Simulation summary

HSE06 predicts that a substitutional Zr impurity at the Y site in YAG garnet (remark: less sure for a partly filled d or f shell; a charge may not be stable; the carriers may be the host's own; the host's gap may be too narrow; this method missed its lab check) has a (0/-) level relative to the valence band maximum of 6.25 eV and a (0/-) level's depth below the conduction band minimum of 0.05 eV. HISS predicts that a substitutional Mo impurity at the Hf site in baddeleyite-type hafnium oxide (net magnetization 1 μB (q = +1), 2 μB (q = 0)) (remark: this method missed its lab check) has a (+/0) level relative to the valence band maximum of 2.87 eV and a (+/0) level's depth below the conduction band minimum of 3.70 eV. r2SCAN predicts that a substitutional Rh impurity at the Si site in 3C-silicon carbide (most stable geometry for each charge state) (remark: the spin is unsure; one charge would lose its carrier to a band; not checked against measurements) has a (0/-) level relative to the valence band maximum of 1.85 eV, a pressure dependence of the (0/-1) level above EV, d(ET − EV)/dP of 6 meV/GPa and a pressure dependence of the (0/-1) level depth below EC, d(EC − ET)/dP of -8 meV/GPa. r2SCAN with HSE06 band edges + a polaron self-interaction correction predicts that a substitutional K impurity at the Mg site in rock-salt magnesium oxide (remark: the host's gap may be too narrow; this method missed its lab check) has a (0/-) level relative to the valence band maximum of 1.43 eV and a (0/-) level's depth below the conduction band minimum of 5.11 eV. G₀W₀@r2SCAN + r2SCAN relaxation energies gives Ir on Y's site in cubic Y2O3 (Ia-3) (on the 8a site with 6 O neighbours at a mean 2.28 Å) (remark: spin-orbit coupling matters here, and is left out; less sure for a partly filled d or f shell; a charge may not be stable; the host's gap may be too narrow; not converged with the cell's size; not checked against measurements) a (0/-) level relative to the valence band maximum of 4.94 eV and a (-/2-) level relative to the valence band maximum of 4.95 eV. HSE06 gives a Mn interstitial defect in anatase (titanium dioxide) (remark: a lower state may be missing; less sure for a partly filled d or f shell; an unsure finite-size correction; the carriers may be the host's own; a charge may not be stable; the host's gap is unsure; this method missed its lab check) a (7+/4+) level relative to the valence band maximum of 0.81 eV and a (7+/4+) level's depth below the conduction band minimum of 2.88 eV. dielectric-dependent range-separated hybrid r2SCAN predicts that substitutional chlorine on the sulfur sublattice of an unsupported 2H-MoS2 monolayer at 2% tensile biaxial strain (remark: such values missed their lab check) has a (+/0) level relative to the valence band maximum of 1.37 eV, a (+/0) level's depth below the conduction band minimum of 0.87 eV and a CTL (+1/0) w.r.t. vacuum of -5.14 eV. HSE06 predicts that O on N's site in alpha-Si3N4 (P31c) (on the 6c site with 3 Si neighbours at a mean 1.73 Å) (remark: the host's gap may be too narrow; this method missed its lab check) has a (+/-) level relative to the valence band maximum of 4.11 eV and a (+/-) level's depth below the conduction band minimum of 2.02 eV. HSE06 predicts that a substitutional W impurity at the In site in IGZO (InGaZnO4) (P2/m, monoclinic) (cation-ordered structure, In site coordinated by 6 O, average distance 2.19 Å, total magnetic moment 0 μB for q = +3 and 1 μB for q = +2) has a (3+/2+) level relative to the valence band maximum of 2.06 eV and a (3+/2+) level's depth below the conduction band minimum of 0.96 eV. r2SCAN gives Ga on P's site in zinc-blende InP (F-43m) (net spin 3 μB at charge +1 and 2 μB at charge 0) (remark: the same atoms are lower as another defect; the spin is unsure; this method missed its lab check) a (+/0) level relative to the valence band maximum of 0.22 eV and a (+/0) level's depth below the conduction band minimum of 0.81 eV. r2SCAN+rVV10 + SOC predicts that monolayer phosphorene (free-standing) containing F_P (remark: such values missed their lab check) has a (0/-) level relative to the valence band maximum of 1.23 eV, a (0/-) level's depth below the conduction band minimum of -0.20 eV and a CTL (0/-1) w.r.t. vacuum of -3.97 eV. HSE06 predicts that Ti on C's site in C (Fd-3m) (in its lowest form at each charge) has a (0/-) level relative to the valence band maximum of 4.20 eV, a pressure dependence of the (0/-1) level above EV, d(ET − EV)/dP of 8 meV/GPa and a pressure dependence of the (0/-1) level depth below EC, d(EC − ET)/dP of -3 meV/GPa.